DFT results

wz-AlN with a cation-site Lu concentration of 33.3%, (0001) film at +1% biaxial strain, one quasi-random Al32Lu16N48 cell, uniform polarization reversal through the layered hexagonal structure by r2SCAN+rVV10 => volume per cation site (at the transition state) 22.45 Å³, c/a ratio (at the transition state) 1.386, computed band gap (at the transition state) 1.77 eV
free-standing (110) slab of monoclinic (P21/c) Hf0.5Zr0.5O2 with 8 cation layers, Hf and Zr in alternate planes, with 5 H2O taken up on each face per 38 Å² cell by r2SCAN+rVV10 (remark: not checked against measurements; some molecules are loosely bound and turn easily; sensitive to the arrangement of H) => mean bond length in cation layer 7 (counted from the face with the higher vacuum level) 2.135 Å, mean bond length in cation layer 8 (counted from the face with the higher vacuum level) 2.128 Å
amorphous indium gallium zinc oxide with an atomic ratio of In:Ga:Zn = 1:1:4, Zn atom (neighbours O at 1.93, 1.94 and 1.97 Å; H at 1.70 and 1.83 Å; nearest metal Zn at 2.65 Å; 1.7 Å from the defect) at an O vacancy holding two H (charge +1; as two H on metals; the missing O was bonded to 1 In and 3 Zn; nearest metals Zn at 1.8 Å, Zn at 1.9 Å, Zn at 2.1 Å, In at 2.6 Å and Ga at 3.2 Å) by r²SCAN (remark: a learned potential made the glass; this form is never the stable one in HSE06) => net s spin on the atom (in its PAW sphere) -0.011 electrons, net p spin on the atom (in its PAW sphere) -0.009 electrons, net d spin on the atom (in its PAW sphere) 0.077 electrons
amorphous ternary oxide containing indium and gallium in a mole ratio of 3 to 1, O atom (neighbours In at 2.15 Å (which has 5 O), In at 2.16 Å (5 O), In at 2.30 Å (6 O), In at 2.33 Å (6 O); 1.95 Å from the defect) at an O vacancy (charge +2; the missing O was bonded to 4 In; nearest metals In at 2.0 Å, In at 2.2 Å, In at 2.3 Å, In at 3.0 Å and Ga at 3.2 Å) by LAK with a full core hole on r2SCAN geometries (remark: such values missed their lab check; a learned potential made the glass) => shift of the onset of the O K-edge absorption (relative to the same atom without the defect) -0.31 eV, shift of the centroid of the O K-edge absorption (relative to the same atom without the defect) -0.19 eV
monoclinic HfO2 (space group P2_1/c), substitutional Se on the O site, on the 4e site with 3 Hf + 1 O neighbours at a mean 2.19 Å by r2SCAN with HSE06 band edges (remark: a charge may not be stable; the host's gap may be too narrow; the carriers probably lie mostly on the host's atoms) => transition level above valence band (0/-2) 5.53 eV, transition level below conduction band (0/-2) 0.16 eV
W(100) without adsorbates, one impact of a neutral 15 eV He atom, incident along the normal, on a line that passes 1.16 Å from W at the top and 1.63 Å from W at the top, slab at 0 K, depths below the host's highest atom, negative above it by r2SCAN molecular dynamics (remark: one trajectory, not a mean) => kinetic energy of the projectile (at 0.5 fs) 14.96 eV, kinetic energy of the projectile (at 2.9 fs) 14.83 eV, kinetic energy of the projectile (at 5.3 fs) 14.49 eV, kinetic energy of the projectile (at 7.8 fs) 13.50 eV, kinetic energy of the projectile (at 10.5 fs) 9.28 eV, kinetic energy of the projectile (at 13.9 fs) 5.82 eV
amorphous indium gallium zinc oxide with an atomic ratio of In:Ga:Zn = 4:2:3, O atom (bonded to 2 In and 2 Ga; 3.70 Å from the defect) at an O vacancy holding one H (charge +1; as H on metal; the missing O was bonded to 3 In and 1 Zn; nearest metals In at 2.1 Å, In at 2.3 Å, Zn at 2.3 Å, In at 2.4 Å and Zn at 3.2 Å) by LAK on r2SCAN geometries (remark: such values missed their lab check; a learned potential made the glass) => quadrupole coupling C_Q of ¹⁷O 3.09 MHz
gaseous GaH2, name: gallium dihydride by PBE0-D3(BJ)//ωB97X-D3(BJ) (remark: not checked against measurements) => vertical ionization energy 8.02 eV, adiabatic ionization energy 7.04 eV, vertical electron affinity 0.68 eV, adiabatic electron affinity 1.12 eV, anion vertical detachment energy 1.46 eV